Calculated properties

Q: What does r²SCAN give for Ba7I2F12 [I4/mmm]?
A: The shear elastic modulus is 19 GPa and the modulus of elasticity in tension is 46 GPa.

Task: estimate the r²SCAN result for IrO2H [R-3m].
Answer: shear elastic modulus 66 GPa and modulus of elasticity in tension 182 GPa